First-principles data

When O(Cl) in Sr2(CN2)Cl2 (space group C2/m, monoclinic) is calculated with r2SCAN with HSE06 band edges, the unpaired-electron count n_unp at a net charge of +1 is 0.00, the unpaired-electron count n_unp at a net charge of 0 is 1 and the unpaired-electron count n_unp at a net charge of -1 is 0.00. We ran r2SCAN+rVV10 with HSE06 band edges on Se(Cl) in WO2Cl2 (space group Pmc21, orthorhombic) (remark: further charges may be stable) and found that its unpaired-electron count n_unp at a net charge of +3 is 0.00, its unpaired-electron count n_unp at a net charge of +2 is 1, its unpaired-electron count n_unp at a net charge of +1 is 0.00, its unpaired-electron count n_unp at a net charge of 0 is 1 and its unpaired-electron count n_unp at a net charge of -1 is 0.00. We ran r2SCAN with HSE06 band edges on v(Bi) in orthorhombic Bi2SiO5 (space group Cmc21, orthorhombic) (remark: further charges may be stable) and found that its unpaired-electron count n_unp at a net charge of +3 is 0.00, its unpaired-electron count n_unp at a net charge of +2 is 1, its unpaired-electron count n_unp at a net charge of +1 is 2 and its unpaired-electron count n_unp at a net charge of -3 is 0.00. When v(Ga) in SrGa2O4 (space group P21/c, monoclinic) (crystallographic site 4e, x/a = 0.3, y/b = 0.59, z/c = 0.89) is calculated with r2SCAN with HSE06 band edges, the unpaired-electron count n_unp at a net charge of -3 is 0.00. When C(As) in BaMgAsF (space group P4/nmm, tetragonal) is calculated with r2SCAN with HSE06 band edges, the unpaired-electron count n_unp at a net charge of 0 is 1 and the unpaired-electron count n_unp at a net charge of -1 is 0.00. When Cl(S) in rhombohedral MoS2 (site 3a: 0 0 0.42) is calculated with r2SCAN+rVV10 with HSE06 band edges, the unpaired-electron count n_unp at a net charge of +1 is 0.00 and the unpaired-electron count n_unp at a net charge of 0 is 1. When O(S) in Ga2TeS4 (space group I4/m, tetragonal) is calculated with r2SCAN+rVV10 with HSE06 band edges (remark: further charges may be stable), the unpaired-electron count n_unp at a net charge of +1 is 1 and the unpaired-electron count n_unp at a net charge of 0 is 0.00. We ran r2SCAN with HSE06 band edges on B(O) in cubic Y2O3 (remark: further charges may be stable) and found that its unpaired-electron count n_unp at a net charge of +3 is 0.00, its unpaired-electron count n_unp at a net charge of +2 is 1, its unpaired-electron count n_unp at a net charge of 0 is 1, its unpaired-electron count n_unp at a net charge of -1 is 0.00, its unpaired-electron count n_unp at a net charge of -2 is 1 and its unpaired-electron count n_unp at a net charge of -3 is 0.00. When Al(Sc) in cubic Sc2O3 (site 8a: 0 0 0) is calculated with r2SCAN with HSE06 band edges, the unpaired-electron count n_unp at a net charge of +1 is 1 and the unpaired-electron count n_unp at a net charge of 0 is 0.00. When Mn(Zn) in ZnInGaO4 (space group Cmcm, orthorhombic) is calculated with r2SCAN with HSE06 band edges, the unpaired-electron count n_unp at a net charge of +3 is 2, the unpaired-electron count n_unp at a net charge of +2 is 3, the unpaired-electron count n_unp at a net charge of +1 is 4 and the unpaired-electron count n_unp at a net charge of 0 is 5. When S vacancy in Cu2Al2TeS3 (space group C2) (site 4c at 0.25 0.28 0.74) is calculated with r2SCAN with HSE06 band edges (remark: further charges may be stable), the unpaired-electron count n_unp at a net charge of +2 is 0.00, the unpaired-electron count n_unp at a net charge of 0 is 0.00 and the unpaired-electron count n_unp at a net charge of -1 is 1. When v(O) in ZnSe2O5 (space group Pbcn, orthorhombic) (8d site (0.2, 0.21, 0.16)) is calculated with r2SCAN with HSE06 band edges (remark: further charges may be stable), the unpaired-electron count n_unp at a net charge of +2 is 0.00, the unpaired-electron count n_unp at a net charge of +1 is 1 and the unpaired-electron count n_unp at a net charge of 0 is 0.00.